DFT results

formula & symmetry & case & method & remark & formation energy E$_{f}$ [eV] \\
\hline
SrMg5 & P6/mmm & neutral Mg-on-Sr antisite, 72-atom cell, Mg-rich & PBEsol & - & 0.90 \\
VHf$_{3}$CN$_{3}$ & Amm2, No. 38 & neutral vacant vanadium site, 32-atom simulation cell, with respect to the elemental phases & PET-OMat-S (machine-learned potential) & - & 2.21 \\
Sn$_{5}$In$_{3}$ & Pmmm, No. 47 & neutral tin on the indium site (next to 2 In and 10 Sn), 32-atom host supercell, Sn-rich regime & PET-OMat-S (machine-learned potential) & doubtful: it relaxed to a cell whose proportions differ from the given one's by over 8% & 0.13 \\
Ag$_{3}$Au$_{12}$Pd & P4/mmm, No. 123 & neutral silver on the gold site (site 4 of 5), 32-atom simulation cell, with respect to the elemental phases & PBEsol & - & -0.07 \\
Ga$_{2}$Ag$_{3}$Au$_{8}$ & Cmmm, No. 65 & neutral silver on the gold site (9-fold site), 26-atom simulation cell, with respect to the elemental phases & HSE06 & doubtful: it includes the strain energy of another functional's geometry & 0.20 \\
In2Ga2P3As & Fmm2 & neutral O interstitial, 32-atom cell, from the pure elements & r²SCAN+D3(BJ) & doubtful: it includes the strain energy of another functional's geometry & -1.67 \\
Ti4P3 & I-43d & neutral P interstitial, 28-atom cell, P-rich & r²SCAN & - & 4.11 \\
Mo$_{2}$FeCsO$_{8}$ & P$\bar{3}$, No. 147 & neutral vacant molybdenum site, 36-atom simulation cell, with respect to the elemental phases & r²SCAN+rVV10 & not the ground state; doubtful: it includes the strain energy of another functional's geometry & 11.25 \\
HfCrCN & P3m1, No. 156 & neutral vacant hafnium site (next to 3 C and 3 N), 48-atom simulation cell, with respect to the elemental phases & r²SCAN+rVV10 & doubtful: it includes the strain energy of another functional's geometry & 6.98 \\
MgNbRuAl & F-43m & neutral Mg-on-Ru antisite, 32-atom cell, from the pure elements & optB86b-vdW & doubtful: it includes the strain energy of another functional's geometry & 4.13 \\
GaInCa$_{2}$N$_{2}$ & P4mm, No. 99 & neutral hydrogen interstitial defect, 24-atom simulation cell, with respect to the elemental phases & r²SCAN & - & -0.37 \\
Y$_{6}$GeP$_{2}$Se$_{3}$ & P$\bar{1}$, No. 2 & neutral vacant selenium site (site 1 of 2), 36-atom simulation cell, with respect to the elemental phases & LDA & doubtful: it includes the strain energy of another functional's geometry & 4.68 \\